Simulation summary

formula & symmetry & system & method & Bader charge of Mg [e] & magnetic moment of Mg [μB] & relaxation volume [Å³] & shortest Mg-Si distance [Å] & shortest Mg-Ti distance [Å] \\
\hline
TiSi & Pnma & added Mg atom, having taken the site of one Si, which it pushed off & r²SCAN & 1.44 & 0 & 24.9 & 2.37 & 2.62 \\